| formula | symmetry | case | theory | remark | ΔH_f (E_F = E_VBM + E_g/2) [eV] | ground-state defect charge for E_F − E_V = E_g/2 [e] | defect formation energy ΔH_D,q (q = +1, E_F = E_V) [eV] | defect formation energy ΔH_D,q (q = 0, E_F = E_V) [eV] |
|---|---|---|---|---|---|---|---|---|
| AlGa7As8 | F-43m | niobium on the aluminum site (Nb_Al), ordered alloy, chemical potentials referenced to the elemental phases | HSE06 hybrid DFT | a hybrid suits this metal reservoir poorly; not checked against measurements | 2.06 | 0.00 | 1.74 | 2.06 |